Computed values

We ran rev-vdW-DF2//r²SCAN+rVV10 on the etch step (*Si)3SiH + MeOH(g) → (*Si)3Si(OCH3) + H2(g) (MeOH replacing H) on Si(111), with one H on each top Si atom (1.15 nm² cell) (remark: r2SCAN+rVV10 missed its lab check on barriers) and found that its activation barrier (from the adsorbed state) is 1.40 eV, its transition-state energy (relative to the separated reactants) is 1.22 eV, its reverse barrier (from the adsorbed products) is 1.98 eV and its overall barrier (largest rise from any state to a later one, desorption included) is 1.40 eV.